Simulation summary

Crystal & Symmetry & Case & Method & Remark & Result & lab value \\
\hline
orthorhombic NbPt₂Al₃ & Pmc2₁ & Ga(Pt) center (11-fold site), 1 in 8 & DFT-PBE & - & substitution energy 0.8 eV & - \\
rhombohedral GeCrTe₃ & R3̄ & two-dimensional (2D) nanosheet, 2 layers & rev-vdW-DF2 & - & largest spin moment on one atom 3.011 μB & - \\
tetragonal Tl₂Te₅ & I4/m & - & PBE+D3(BJ) & - & volume 35 Å³ per atom & - \\
monoclinic W₃MoS₄Te₄ & Pm & Vac(S)⁰ center (site 4 of 4), 24-atom cell, from the pure elements & PET-OMat-S (machine-learned potential) & doubtful: it includes the strain energy of another functional's geometry & defect formation energy 2.8 eV & - \\
Fe2PtPd & Pmmm & (110) surface, 8.7 Å film & DFT-PBEsol & - & work function 5.0 eV & - \\
GaAlNAs & P3m1 & (11-20) surface, 5.4 Å film & DFT-PBEsol & - & ionization potential 5.1 eV & - \\
In3Al2P3As2 & Cm & - & DFT-PBE & - & lattice constant a 7.178 Å; lattice constant b 4.144 Å; lattice constant c 17.14 Å & - \\
tetragonal AgCuAl & I4mm & (100) face, 14.2 Å film & DFT-PBE & - & surface energy 1.3 J/m² & - \\
hexagonal nickel monotelluride & - & (101̄0) face, 13.8 Å film & DFT-PBE & - & work function 4.6 eV & - \\
anti-CdCl2-type cesium monoxide & R3̄m & (112̄0) face, 18.6 Å film & DFT-r2SCAN & - & electron affinity 1.0 eV & Cs2O (R-3m): electron affinity 0.6 eV \\
trigonal AgPd₂AuSn₂ & P3̄m1 & Zn(Au) center, 1 in 6 & DFT-PBEsol & - & density of states within about 0.4 eV of the Fermi level 0.301 states/eV per atom & - \\
rhombohedral Al4C3 & R-3m & (11-20) surface, 6.6 Å film & DFT (LDA) & - & electron affinity 3.6 eV & - \\
trigonal Ga₂AlN₂As & P3m1 & Si(N) center (next to 4 Ga), 1 in 8 & DFT-PBE & - & density of states within about 0.4 eV of the Fermi level 0.112 states/eV per atom & - \\
cubic RuPtAl₂ & Fm3̄m & - & DFT (LDA) & - & density of states within about 0.4 eV of the Fermi level 0.330 states/eV per atom & - \\
monoclinic Li₄Ga₂AlInO₈ & C2 & - & SevenNet-l3i5 (machine-learned potential) & - & volume 12 Å³ per atom & - \\
TiMo & Cmmm & - & optB86b-vdW & - & calculated band gap 0.0 eV & - \\
trigonal ZrTi₂N₃ & P3̄m1 & Vac(Zr)⁰ center, 24-atom cell, from the pure elements & DFT-PBE & - & defect formation energy 2.6 eV & - \\
orthorhombic CaCdS₂O₈ & Amm2 & - & DFT-PBEsol & - & lowest optical phonon at the zone centre (negative if imaginary) 48.85 cm⁻¹ & - \\
rhombohedral MnBi₂Se₂Te₂ & R3̄m & - & SevenNet-l3i5+D3(BJ) (machine-learned potential) & without LO-TO splitting & top optical phonon 164 cm⁻¹ & - \\
Co3Ge2 & P-6m2 & - & DFT-PBEsol & - & volume 12 Å³ per atom & - \\
rhombohedral Li₅Sn₂ & R3̄m & (0001) face, 13.2 Å film & DFT-PBE & - & mean distance to the nearest neighbour 2.818 Å; distance between the film's outermost nuclei 12.49 Å; shortest distance between two atoms 2.778 Å & - \\
epsilon-InSe & P-6m2 & sheet, 2 layers & PET-OMAD-S+D3(BJ) (machine-learned potential) & - & cleavage energy 0.5 J/m² & - \\
MoW₃Se₈ & - & two-dimensional (2D) nanosheet & HSE06@PBE & - & ionization potential 5.3 eV & - \\
alpha-quartz SiO2 & P3121 & (0001) surface, 9.1 Å film & PW91 & - & ionization potential 8.4 eV & SiO2 (amorphous): ionisation energy 9.4 eV \\
YB2C2 & P4/mbm & - & DFT-PBEsol & - & volume 10 Å³ per atom & - \\
trigonal HfNbAlC & P3̄m1 & B(C) center (next to 6 Hf), 1 in 8 & DFT-r2SCAN & - & lattice constant a 3.198 Å; lattice constant c 14.15 Å; mean distance from the doped site to its 6 nearest neighbours 2.273 Å; change in volume per atom 1.000 % & - \\
rhombohedral Li₂TaNbO₆ & R3 & Vac(Nb)⁰ center, 40-atom cell & WC & - & calculated widest gap near the Fermi level 2.035 eV; calculated gap between filled and empty levels 0.000 eV & - \\
carbon & - & As(C) center in a sheet, 1 in 54 & PET-OMAD-S+D3(BJ) (machine-learned potential) & - & substitution energy 4.1 eV & - \\
trigonal TiMoAl₁₀ & P312 & Ti(Al)⁰ center (site 4 of 5), 36-atom cell, from the pure elements & SCAN & doubtful: it includes the strain energy of another functional's geometry & defect formation energy -0.9 eV & - \\
Ta2GeSi3 & Amm2 & - & PET-OMat-S (machine-learned potential) & - & energy of formation -0.3 eV per atom & - \\
orthorhombic Rb₂SnBr₃I₃ & Fmm2 & - & DFT-PBE & doubtful: it includes the strain energy of another functional's geometry & energy of formation -1.1 eV per atom & - \\
rock-salt ZrC & Fm-3m & - & DFT-r2SCAN & - & density of states within about 0.4 eV of the Fermi level 0.135 states/eV per atom; shear modulus (Hill average) 172.2 GPa; Young's modulus (Hill average) 413.7 GPa; elastic constant C11 472.4 GPa; elastic constant C12 110.1 GPa; elastic constant C44 166.5 GPa & shear modulus 164.5 GPa, Young's modulus 400 GPa (ceramic, typical value), C11 470 GPa (rock salt (B1)), C12 98.7 GPa (rock salt, single crystal), C44 159.3 GPa (single crystal, 298 K, carbon-deficient, ZrC0.89 to ZrC0.94) \\